First-principles data

| compound | symmetry | case | method | computed energy gap [eV] | observed |
|---|---|---|---|---|---|
| PtNi2Si3(11-20) | R3m, no. 160 | 3.7-Å-thick slab | r²SCAN+rVV10 | 0.00 | - |
| IrGaGe2(010) | Cmcm, no. 63 | 12.8-Å-thick slab | OFR2 | 0.00 | - |
| BaMgAu(101) | P4/nmm, no. 129 | 11.9-Å-thick slab | vdW-DF3-opt1 | 0.00 | - |
| Ba2Sr2P2O | I4/mmm, no. 139 | - | WC | 0.54 | - |
| Hf6AgSb2 | P-62m, no. 189 | - | HSE06 | 0.00 | - |
| RhBi4(110) | P4/nbm, no. 125 | 19.9-Å-thick slab | r2SCAN | 0.00 | bulk RhBi4 (hexagonal): band gap = 0 eV (a metal, no gap) |
| PbCd4Te5(100) | Imm2, no. 44 | 4.6-Å-thick slab | HSE06 | 2.69 | - |
| VMoP2 | P-3m1 | (10-10) surface, 5.4 Å film | PBEsol | 0.00 | - |
| delafossite YCuO2 | R-3m | - | HSE06 | 3.96 | YCuO2 (phase not stated): optical gap = 3.5 eV |
| Co5Ga4Al | P4/mmm | (101) surface, 11.1 Å film | HSE06 | 0.00 | - |
| ordered Ti2Mo0.5W0.5SeTe5 | Cm, no. 8 | - | HSE12 | 0.00 | - |
| BaGa5(10-10) | P6/mmm, no. 191 | 7.9-Å-thick slab | HSE06 | 0.00 | - |